SrCu2GeS3Se in P1
functional: r²SCAN
remark: doubtful
average high-frequency dielectric constant: 6.695
static refractive index n(0) averaged over directions: 2.587

As3GaN4 in P3m1
functional: r²SCAN
crystal density: 5.178 g/cc
mean distance to the closest neighbouring atom: 1.934 Å
lattice constant a: 3.683 Å
c lattice constant: 9.571 Å
As-site bond length averaged over the 4 nearest neighbours: 2.109 Å

BeZnTe2 in P3m1
functional: GGA-PBEsol
heat of formation: -0.34 eV per atom

ScAu in P4/nmm
functional: revTPSS
DOS near EF (about ±0.4 eV): 0.912 states/eV per atom

Sr2ZnO2Br2 in C2/m
functional: HSE
theoretical band gap Eg: 5.04 eV

ordered AlP0.8Sb0.2 in R3m
functional: HISS
remark: without LO-TO splitting
highest-frequency Γ mode without LO–TO splitting: 488 cm-1

La3NiAl5 in P-62m
functional: r²SCAN
intrinsic resistivity at 300 K: 94.9 μΩ·cm

K2Li2TiSe4 in C222
functional: r²SCAN
low-frequency dielectric constant: 10.7

CdHfN2 in I-42d
functional: AM05
remark: doubtful: it includes the strain energy of another functional's geometry
heat of formation: -0.73 eV per atom

MgZn2P2 in P-3m1
functional: PET-OMat-S (machine-learned potential)
lowest ω_opt(Γ) (< 0 if imaginary): 95.23 cm-1
mean κ_lat (T = 300 K): 2.502 W/m-K
lattice thermal conductivity perpendicular to the c axis at 300 K: 2.770 W/m-K
c-axis phonon thermal conductivity κph at T = 300 K: 1.965 W/m-K
Tr(κL)/3 at 300 K with zero isotopic mass variance: 2.524 W/m-K

CsCdTlCl6 in P312, under biaxial strain of -0.75% in the (0001) plane
functional: r²SCAN
energy difference ΔE with respect to the unstrained lattice: 0.369 meV atom⁻¹
avg. in-plane stress (+ = tension): -0.226 GPa

ordered Hf0.5Ti0.5CoW in Imm2
functional: r²SCAN
heat of formation: -0.03 eV per atom

Ca2Co3Au in R-3m
functional: DFT-LDA
heat of formation: -0.13 eV per atom

Co7Al in Fm-3m, +1.5% [001] uniaxial strain, lateral dimensions fixed
functional: PBEsol+SOC
magnetic moment per atom: 1.28 μB per atom

Nb2MoAl in Ama2
functional: PET-MAD-S 1.6 (machine-learned potential)
heat of formation: -0.25 eV per atom

AuSbSe2 in R-3m
functional: LC-ωPBE
theoretical band gap Eg: 4.98 eV

In4AlP4Sb in Imm2, +0.75% uniaxial strain along [010]
functional: r²SCAN
V/N: 26.3 A^3/atom

MgGeP2O8 in C2/m
functional: PET-OMAD-S (machine-learned potential)
lowest ω_opt(Γ) (< 0 if imaginary): 160.6 cm-1
mean κ_lat (T = 300 K): 8.711 W/m-K
Tr(κL)/3 at 300 K with zero isotopic mass variance: 8.817 W/m-K

PdTe in R3m
functional: PBEsol+DMFT
maximum dynamically screened moment of a d shell in the paramagnetic state: 0.017 μ_B
largest instantaneous d-shell magnetic moment: 0.764 μ_B
QP mass enhancement: 1.030

NaBr3 in P-1
functional: optB86b-vdW
remark: doubtful
mh* (harmonic average over directions): 4.019 m₀

LuNbO4 in P21/c
functional: SevenNet-0 (machine-learned potential)
B0: 176 GPa

AgPS in Pnma, +1.2% biaxial strain in the (001) plane
functional: r²SCAN
remark: without LO-TO splitting
highest-frequency Γ mode without LO–TO splitting: 518 cm-1

Mg3SnTe4 in P4/mmm
functional: HSE
V/N: 27.8 A^3/atom

half-Heusler HfPtGe
functional: PET-OMAD-S (machine-learned potential)
V/N: 19.0 A^3/atom

VAgGa2 in P4/mmm
functional: r2SCAN+D3(BJ)-ATM
V/N: 14.9 A^3/atom

SnHg2ZnTe4 in P-4m2
functional: r2SCAN+rVV10+SOC
V/N: 35.0 A^3/atom

Hf2WCu in P4/mmm
functional: HSE
DOS near EF (about ±0.2 eV): 0.682 states/eV per atom
mean magnitude of the group velocity on the Fermi surface: 5.421 10⁵ m/s

Zr8LiPdAg2 in I4/mmm
functional: GGA-PBEsol
heat of formation: -0.16 eV per atom

Y3Sc2Ga2N7 in I4/mmm
functional: GGA-PBEsol
remark: doubtful: the gap is so narrow that the bands may be crossed or inverted
theoretical band gap Eg: 0.09 eV

Al3P2As in P3m1, under an applied pressure of 2 GPa
functional: GGA-PBEsol
V/N: 20.7 A^3/atom

ordered Sn0.5Ge0.5 in P3m1
functional: GGA-PBEsol
V/N: 28.8 A^3/atom

Cs2YbCl4 in I4/mmm, under biaxial strain of -0.75% in the (001) plane
functional: DFT-LDA
V/N: 31.8 A^3/atom